First-principles data

r2SCAN+rVV10 gives SrSbH (P4/nmm) an electric field gradient V_zz at the Sb site of -43.52 10²¹ V/m², an antimony quadrupole asymmetry parameter of 0.00 and a highest zero-field quadrupole resonance frequency of antimony-121 of 171.4 MHz.

r2SCAN+rVV10 predicts that Cs2Te2 (Immm) has a volumetric mass density of 4.00 g/cm³, a decomposition energy (negative if stable) of 76 meV atom⁻¹ and a cohesive energy per atom of 2.67 eV atom⁻¹.

r2SCAN gives Sc3Ru (I-42m) a Fermi speed of 1.60 10⁵ m/s.

r2SCAN gives rhombohedral K2Sn2O3 (R-3m) a volumetric mass density of 4.05 g/cm³, a decomposition energy (negative if stable) of 5 meV atom⁻¹ and a cohesive energy per atom of 3.98 eV atom⁻¹. Experiment gives K2Sn2O3 (R-3m) a density of 3.98 g/cm³ (rhombohedral).